Computed values

DFT (PBEsol) gives C2 Hf1 Zr1 (110) in P4/mmm (film 9.3 angstroms in thickness) a surface energy of 1.92 J/m2.
DFT (PBEsol) predicts that Fe1 Mo2 (112̄0) in P3̄m1 (film 8.7 angstroms in thickness) has a surface energy of 2.86 J/m2.